Calculated properties

## wz-GaN with Ge and compensating vacancies on 18.8% and 6.25% of the cation lattice sites, respectively, 0 GPa, one Ga36Ge9N48 quasirandom supercell, lowest of the unconstrained ferroelectric switching paths found, 48 formula units
HSE06 on r2SCAN+rVV10 geometries results
calculated band gap (at the transition state): 2.54 eV